Calculated properties

- ErOsB4 (Pbam): DFT-r2SCAN field gradient Vzz (Os) 6.72 ×10²¹ V/m², field gradient's asymmetry (Os) 0.57, quadrupole coupling size (Os) 140 MHz, highest NQR line (Os) 73.6 MHz
- Ga3AlN4 (Pm), Mg incorporated on the Ga sublattice (Mg_Ga), Wyck. 1a, frac. coords. 0.5 0 0.67, most defect-favoring growth limit: r²SCAN with HSE06 band edges (remark: further charges may be stable) formation energy with Fermi level in mid gap 0.75 eV
- K2AuTlO (P21/m): r²SCAN+rVV10 shifted to the HSE06 gap refractive index at 589 nm 2.33
- VRh2Ir (Amm2), 193Ir Mössbauer resonance: DFT-r2SCAN quadrupole splitting (Ir) 1.19 mm/s, field gradient Vzz (Ir) 7.59 ×10²¹ V/m², field gradient's asymmetry (Ir) 0.30
- BaAu6Al (R-3m), 197Au Mössbauer resonance: DFT-r2SCAN quadrupole splitting (Au) -1.30 mm/s, field gradient Vzz (Au) -12.2 ×10²¹ V/m², field gradient's asymmetry (Au) 0.17
- Ac2MnIrO8 (P-1): r²SCAN+U field gradient Vzz (Ir) -8.86 ×10²¹ V/m², field gradient's asymmetry (Ir) 0.79, quadrupole coupling size (Ir) 175 MHz, highest NQR line (Ir) 96.2 MHz
- Ba2Ca2Sb2S (I4/mmm): r²SCAN with spin–orbit coupling (remark: The undoped crystal's own electrons and holes change the coefficient by 10 μV/K or more up to 10¹⁸ per cm³ at 900 K, and the second set's often at heavier doping and lower temperature too. Those values hang on the gap, and on giving electrons and holes the same relaxation time. r2SCAN usually makes a gap too narrow. HSE06 gives these bands a gap of 0.88 eV) undoped carriers of each sign (300 K) 1e+13 per cm³
- SrLaMgTaO6 (Pc), vacancy on the Mg sublattice (V_Mg): r²SCAN with HSE06 band edges transition level above valence band (+4/+3) 0.57 eV, transition level above valence band (+3/+2) 0.91 eV
- La5IrAu2 (Pbam), 197Au Mössbauer resonance: DFT-r2SCAN quadrupole splitting (Au) -3.01 mm/s, field gradient Vzz (Au) -27.8 ×10²¹ V/m², field gradient's asymmetry (Au) 0.38
- BiHgI (C2/m): r²SCAN+rVV10 field gradient Vzz (Hg) -24.4 ×10²¹ V/m², field gradient's asymmetry (Hg) 0.97
- NdOF (Pnma): DFT-r2SCAN electron polaron mass 3.9 m_e
- CsUS2 (R-3m): r²SCAN+rVV10 cohesive energy 5.00 eV/atom, states at Fermi level 0.19 per eV per atom, unenhanced Sommerfeld coefficient 1.76 mJ/(mol K²), density 6.03 g/cm³